Calculated properties

Formula  Case  Theory  Remark  log10(k_rev/s⁻¹) with zero-point energy correction at 125 °C  log10(k_rev/s⁻¹) with zero-point energy correction at 400 °C
Si dangling bond (three O back-bonds) near the interface of nitrided SiO₂ on Si₀.₇₅Ge₀.₂₅(110), the Si₀.₇₅Ge₀.₂₅ being strained to Si  6.1 Å into the amorphous SiO2 from interface 1, total charge 0, reaction: Si• + H2O → Si-OH + H  HSE06 + transition-state theory with a kT/h prefactor  one path at one site in one model; the bonds that change differ from those named; only one step of a longer route, starting from an intermediate; the products have a lower arrangement; not checked against measurements  1.5  6.4
SiO₂ on fully strained Si₀.₅Ge₀.₅(001) (a∥ = a_Si)  Si dangling bond (backed by two Si and one Ge, a model of the Pb1 centre) near the interface, 1.0 Å into the Si0.5Ge0.5 from interface 1, total charge 0, reaction: Si• + H2O → Si-OH + H  r2SCAN + transition-state theory with a kT/h prefactor  one path at one site in one model; the released atom ends up bonded, not free; an end point may not be fully relaxed; the products have a lower arrangement; the end differs between HSE06 and r2SCAN; not checked against measurements  2.5  7.0